Computed values

hybrid DFT (HSE06) predicts that an Ag_{Zn} center in zincblende ZnS (remark: a charge may not be stable; a lower state may be missing; a further charge may be stable) has a highest stable charge of 1 e and a lowest stable charge of -1 e.
DD-RSH-CAM predicts that a Ni_{In} center in InAl₃P₄ (P4̄3m, No. 215) (atomically ordered alloy) (remark: this method missed its lab check) has a highest stable charge of 0.00 e and a lowest stable charge of -1 e.
r2SCAN+rVV10 with HSE06 band edges predicts that a Ge_{Sb} center in BiSbTe₃ (P2/m, No. 10) (atomically ordered alloy) (remark: this method missed its lab check) has a highest stable charge of 0.00 e and a lowest stable charge of -1 e.
r2SCAN+rVV10 with HSE06 band edges predicts that O on Sb's site in Al4Sb3As (P-43m) (an ordered alloy) (remark: this method missed its lab check) has a highest stable charge of 1 e and a lowest stable charge of -1 e.
r2SCAN with HSE06 band edges gives an Oᵢ center in Zn₄SeS₃ (P4̄3m, No. 215) (atomically ordered alloy) (remark: a lower state may be missing) a highest stable charge of 1 e and a lowest stable charge of -2 e.
hybrid DFT (HSE06) gives Si on Zr's site in HfZrO4 (P-1) (an ordered alloy) (remark: the carriers may be the host's own; a charge may not be stable; a further charge may be stable) a highest stable charge of 2 e.
DD-RSH-CAM predicts that Sr on In's site in bixbyite In2O3 (Ia-3) (on the 8a site with 6 O neighbours at a mean 2.18 Å) (remark: a further charge may be stable; this method missed its lab check) has a highest stable charge of 1 e and a lowest stable charge of -1 e.
r2SCAN with HSE06 band edges gives a Pd_{Zn} center in MgZn₇Se₈ (F4̄3m, No. 216) (ordered-alloy cell, site 4b, Se coordination number 4, mean interatomic distance to these Se atoms 2.47 Å) a highest stable charge of 1 e and a lowest stable charge of -1 e.
r2SCAN with HSE06 band edges gives a K_{Al} center in InAl₃As₄ (P4̄3m, No. 215) (atomically ordered alloy) (remark: a further charge may be stable) a highest stable charge of 0.00 e and a lowest stable charge of -2 e.
hybrid DFT (HSE06) predicts that As on Se's site in MgZn3Se4 (P-43m) (an ordered alloy) (remark: a charge may not be stable; a further charge may be stable; not checked against measurements) has a highest stable charge of 2 e.
r2SCAN with HSE06 band edges gives an Arᵢ center in cubic SrTiO₃ (remark: the carriers may be the host's own; a lower state may be missing) a highest stable charge of 2 e.
hybrid DFT (HSE06) predicts that a N_{O} center in rhombohedral BaTiO₃ (R3m, No. 160) (remark: a further charge may be stable; not checked against measurements) has a highest stable charge of 5 e and a lowest stable charge of -1 e.
hybrid DFT (HSE06) gives a Niᵢ center in α-quartz GeO₂ (P3₁21, No. 152) (remark: a lower state may be missing; this method missed its lab check) a highest stable charge of 2 e and a lowest stable charge of 0.00 e.
DD-RSH-CAM predicts that a Na_{Ge} center in Ge₄SeS₃ (P1̄, No. 2) (atomically ordered alloy, substitution at the 2i Wyckoff site, 3 neighbouring S atoms, average site–S distance 2.44 Å) (remark: this method missed its lab check) has a highest stable charge of 0.00 e and a lowest stable charge of -1 e.
hybrid DFT (HSE06) gives W on Al's site in Al2SbAs (P-4m2) (an ordered alloy) a highest stable charge of 1 e and a lowest stable charge of 0.00 e.
DD-RSH-CAM predicts that interstitial Ru in Dy2O3 (Ia-3) (remark: a lower state may be missing; the carriers may be the host's own; a charge may not be stable; a further charge may be stable; this method missed its lab check) has a highest stable charge of 6 e.
DD-RSH-CAM gives a W_{Ga} center in luzonite-type Ga₃AlAs₄ (atomically ordered alloy) a highest stable charge of 1 e and a lowest stable charge of -1 e.
hybrid DFT (HSE06) predicts that a Pdᵢ center in rhombohedral Bi₂Se₃ (remark: a lower state may be missing; a further charge may be stable; a charge may not be stable; this method missed its lab check) has a highest stable charge of 3 e.
r2SCAN with HSE06 band edges gives a C_{As} center in Al₈SbAs₇ (F4̄3m, No. 216) (site 24g of an ordered alloy, 4 Al neighbours, ⟨d⟩ = 2.47 Å) (remark: this method missed its lab check) a highest stable charge of 0.00 e and a lowest stable charge of -1 e.
hybrid DFT (HSE06) predicts that a Ni_{Ti} center in Pb₂ZrTiO₆ (R3m, No. 160) (remark: a further charge may be stable; this method missed its lab check) has a highest stable charge of 2 e.
r2SCAN with HSE06 band edges gives As on O's site in alpha-Ga2O3 (R-3c) (remark: a charge may not be stable; the carriers may be the host's own; a further charge may be stable; this method missed its lab check) a highest stable charge of 7 e.
DD-RSH-CAM predicts that an Ir_{W} center in WO₃ (P2₁/c, No. 14) (remark: a further charge may be stable) has a highest stable charge of 2 e and a lowest stable charge of -3 e.
hybrid DFT (HSE06) predicts that a Sc_{Cd} center in wurtzite CdSe (remark: a further charge may be stable; this method missed its lab check) has a highest stable charge of 1 e and a lowest stable charge of 0.00 e.
r2SCAN with HSE06 band edges predicts that Pb on Ga's site in Ga3AlP4 (P-43m) (an ordered alloy) (remark: this method missed its lab check) has a highest stable charge of 1 e and a lowest stable charge of -1 e.
DD-RSH-CAM predicts that Na on Si's site in HfSiO4 (I41/amd) has a highest stable charge of 3 e and a lowest stable charge of -3 e.